DFT results

| Crystal | Space group | System | Method | Remark | Result | observed |
|---|---|---|---|---|---|---|
| cubic Sr₈Pd | Fm3̄m, No. 225 | - | r2SCAN+rVV10 | - | formation energy -0.2 eV per atom | - |
| trigonal Cs₅LiY₆Se₁₂ | P321, No. 150 | - | r2SCAN+rVV10 | - | density 4.72 g/cm³; energy above competing phases 19 meV/atom; cohesive energy 4.68 eV/atom | - |
| Ag7CmTiV7O8F32 | P1 | - | hybrid DFT (HSE06) | - | calculated band gap 2.2 eV | - |
| hexagonal TaNb₅C₆ | P6₃/mcm, No. 193 | - | DFT (r2SCAN) | - | volume 11 Å³ per atom | - |
| monoclinic Ba₄MnRh₄Cu | P2/m, No. 10 | - | DFT (r2SCAN) | the magnetic order is undecided | net magnetic moment 0.1 μB per atom | - |
| orthorhombic Ti₄VC₂N₃ | Immm, No. 71 | - | DFT (r2SCAN) | - | largest atomic moment 0.72 μB; magnetisation 0.00 T; size of the spin polarisation at Fermi level 0.00 %; lead of parallel spins over the best other order -33 meV per magnetic atom | - |
| orthorhombic CuOsO₄ | Cmmm, No. 65 | - | hybrid DFT (HSE06) | - | formation energy -0.8 eV per atom | - |
| monoclinic CaSnI₄ | P2/m, No. 10 | neutral Sn vacancy (V_Sn) | DFT (r2SCAN) | - | change of the net moment by a vacancy 0.00 μB | - |
| monoclinic LiZn₂AlS₄ | Pc, No. 7 | - | hybrid DFT (HSE06) | - | calculated least direct gap 4.19 eV | - |
| orthorhombic SrMgSiO₄ | Pnma, No. 62 | - | DFT (r2SCAN) | - | volume 13 Å³ per atom | - |
| orthorhombic Cs₄AsF₃ | Cmcm, No. 63 | - | r2SCAN+rVV10 | - | density 4.72 g/cm³; energy above competing phases 59 meV/atom; cohesive energy 3.39 eV/atom; states at Fermi level 0.06 per eV per atom | - |
| CsAg5Te3 | P42/mnm | - | hybrid DFT (HSE06) | - | net magnetic moment 0.0 μB per atom | - |
| orthorhombic CuFeS₂ (copper iron sulfide) | Pna2₁, No. 33 | - | DFT (r2SCAN) | - | formation energy -0.5 eV per atom | CuFeS2 (tetragonal, I-42d): formation enthalpy -181 kJ/mol |
| BaB2O4 | R-3 | (0001) surface | r2SCAN+rVV10 | - | surface energy 0.6 J/m² | - |
| monoclinic CuGaSi₂O₆ | C2/c, No. 15 | (010)-oriented surface | DFT (r2SCAN) | - | surface energy 1.2 J/m² | - |
| trigonal TeS₂ (tellurium disulfide) | P3̄, No. 147 | - | r2SCAN+rVV10 | - | formation energy 0.1 eV per atom | - |